Computed values

GGA-PBEsol predicts that Ga3BNAs3 (space group Amm2) has a formation energy of -0.15 eV/atom.
r2SCAN+rVV10 predicts that Au5Ag (space group P4/mmm, No. 123) has a formation energy of -0.03 eV/atom.